Ga5Os3Y4 (space group Amm2, No. 38) was studied in r²SCAN, where its energy relative to competing phases equals 40 meV atom⁻¹ and its N(EF) equals 0.64 per eV per atom. Within the free ion's multiplets, Eu2CoRhN2 (space group Pmmm) is found to have an effective magnetic moment of the free f ion at room temperature of 3.1 μB. Within PBEsol, CoCuO2 delafossite is found to have a mass per unit volume of 6.65 g cm⁻³. Na2CrMoS4 (space group P3m1) was studied in r2SCANh, where its cell volume per atom equals 18 A^3/atom. K5IO6 (space group Cm, No. 8) was studied in r²SCAN, where its cell volume per atom equals 17 A^3/atom. scheelite-type TcCsO4 (space group I4_1/a, No. 88) was studied in r²SCAN, where its mass per unit volume equals 3.84 g cm⁻³ and its atomization energy per atom equals 4.91 eV per atom. Within AFQMC on cohesion (with the RPA's size correction), 3C-SiC (space group F-43m, No. 216) is found to have an AFQMC cohesive energy of 6.47 eV per atom and a correlation fraction of the cohesive energy (E_coh^corr/E_coh) of 31 %. Experimentally, it has a cohesive energy of 1185 kJ/mol (zinc blende). Within r²SCAN, HfCo (space group Pnma) is found to have a net magnetic moment μ of 0.0 μB per atom. Within r²SCAN, Mg3LuRbSe5 (space group P6_3mc, No. 186) is found to have a net magnetic moment μ of 0.0 μB per atom. Within r²SCAN, Ni2YP2 (space group I4/mmm, No. 139) is found to have a cell volume per atom of 14 A^3/atom. BeCuK2Cl6 (space group P2_1/m, No. 11) was studied in r2SCAN+rVV10, where its net magnetic moment μ equals 0.0 μB per atom. Ti3Mg3Lu10O24 (space group P-1, No. 2) was studied in r2SCANh, where its cell volume per atom equals 11 A^3/atom.